compound	case	method	net QTAIM charge on the adsorbate [e]	Δφ on adsorption [eV]	highest harmonic vibrational frequency of the adsorbate [cm-1]
single Ru atom adsorbed on Ru(0001) with 5.9 preadsorbed N atoms per nm²	slab cell with a surface area of 1.02 nm²	rev-vdW-DF2	0.61	-0.66	238